According to RPBE//rev-vdW-DF2, CuCl adsorbed on Al-terminated θ-CuAl2(001) precovered with 19.2 H per nm² (1.46 nm² cell) (remark: the same calculation in rev-vdW-DF2 missed its lab check on clean surfaces) has an adsorption energy (negative if bound) of -2.79 eV.
At the r²SCAN+rVV10//rev-vdW-DF2 level, Ni(dmap)2 adsorbed on Al/Ni-terminated NiAl(110) precovered with 1.8 dmap per nm² (1.64 nm² cell, dmap: 1-dimethylamino-2-propoxide) (remark: the same calculation in rev-vdW-DF2 missed its lab check on clean surfaces; the search may have missed a lower arrangement of the layer) shows an adsorption energy (negative if bound) of -0.86 eV.
According to r²SCAN+rVV10//rev-vdW-DF2, SiH2I2 adsorbed on Si-terminated C54-TiSi2(111) precovered with 10.3 Cl per nm² (1.36 nm² cell) (remark: the same calculation in rev-vdW-DF2 missed its lab check on clean surfaces; the surface itself rearranges; the layer rearranges into a lower form than its reference; the layer has a lower arrangement that the search missed; may include a further rebuilding of the surface) has an adsorption energy (negative if bound) of -0.52 eV.
According to ωB97M-V//r²SCAN+rVV10, B2H6 adsorbed at the bare (110) facet of GaAs (coverage 0.74 per nm², intact) (remark: the same calculation in r2SCAN+rVV10 missed its lab check) has an adsorption energy (negative if bound) of -0.37 eV.
At the rev-vdW-DF2 level, atomic Br adsorbed on Al-terminated γ-TiAl(110) precovered with 7.3 Br per nm² (1.37 nm² cell) (remark: this method missed its lab check on clean surfaces; the surface itself rearranges; an adsorbed state may be short-lived; the layer has a lower arrangement that the search missed; may include a further rebuilding of the surface) shows an adsorption energy (negative if bound) of -3.27 eV.
At the r²SCAN+rVV10//rev-vdW-DF2 level, Mo(CO)6 on Si-terminated Mo5Si3(110) (remark: the same calculation in rev-vdW-DF2 missed its lab check) shows an adsorption energy (negative if bound) of -0.42 eV and a formation energy (against Mo(s), CH4(g), H2O(g) and H2(g)) of 12.74 eV.
According to rev-vdW-DF2, MoO2Cl2(ads) on Si-terminated t-MoSi2(112) (H precoverage = 7.3 nm⁻²) (1.24 nm² cell) (remark: this method missed its lab check on clean surfaces; the surface itself rearranges; the layer rearranges into a higher form than its reference, and a lower one may exist; an adsorbed state may be short-lived; it may split as it lands) has an adsorption energy (negative if bound) of -2.93 eV and a change in adsorption energy from the clean surface (positive if weaker) of 0.03 eV.
At the r²SCAN+rVV10//rev-vdW-DF2 level, Ni(iPr-amd)2 adsorbed on Ni/Si-terminated NiSi(111) precovered with 2.6 H per nm² (1.54 nm² cell, iPr-amd: N,N'-diisopropylacetamidinate) (remark: the same calculation in rev-vdW-DF2 missed its lab check on clean surfaces; the layer rearranges into a higher form than its reference, and a lower one may exist) shows an adsorption energy (negative if bound) of -3.79 eV.